Calculated properties

Q: What does r²SCAN give for V2Ir3Pt3 [Pm]?
A: The DOS at the Fermi level is 0.69 per eV per atom.

Q: What does r²SCAN give for cobalt monoboride (CoB) [I4₁/amd]?
A: The DOS at the Fermi level is 0.38 per eV per atom.

Task: estimate the r²SCAN result for BaMg₃Zn [P6₃/mmc].
Answer: DOS at the Fermi level 0.68 per eV per atom

Q: What does r²SCAN give for Sc₂RhGa₈ [P4/mmm]?
A: The DOS at the Fermi level is 0.32 per eV per atom.

Q: What does r2SCAN+rVV10 give for La₁₀Bi₃Te₃ [P6̄2m]?
A: The DOS at the Fermi level is 0.69 per eV per atom.

Q: What does r²SCAN give for Ag₃Au₄Al₂ [C2/m]?
A: The DOS at the Fermi level is 0.23 per eV per atom.

Task: estimate the r²SCAN result for Fe₂Al [I4₁/amd].
Answer: DOS at the Fermi level 0.47 per eV per atom

Q: What does r²SCAN give for La₄FeGa [P1̄]?
A: The DOS at the Fermi level is 0.83 per eV per atom.